Simulation summary

compound & symmetry & case & method & remark & result \\
\hline
Mn5Fe3 & #155 & - & optB88-vdW & doubtful: it includes the strain energy of another functional's geometry & formation energy 0.29 eV/atom \\
Ca10CuAg & #139 & (110) in-plane biaxial strain of -2.4% & PET-OMat-S (machine-learned potential) & - & atomic volume 34.6 Å³/atom \\